Calculated properties

According to DFT (r2SCAN), a film with its surfaces parallel to the (010) planes of Y₃FeAg (~8 Å thick, indexed on the ordered crystal's axes, outermost Ag replaced by Zn) has an electronic density of states near the Fermi level (within about 0.2 eV) of 1.008 states/eV per atom. According to MACE-MPA-0 (machine-learned potential), monoclinic Mg₂HgTe₃ [Cc, monoclinic] has a ΔHf of -0.7 eV atom⁻¹. According to DFT-PBEsol, the (001) orthorhombic TaRh₂ surface [Cmcm, orthorhombic] (t_film = 9.7 Å) has a workfunction of 4.7 eV. At the hybrid DFT (HSE06) level, a film with its surfaces parallel to the (11-20) planes of Sc₂SnN (~10 Å thick, indexed on the ordered crystal's axes, outermost Sc replaced by Y) shows a workfunction of 2.8 eV.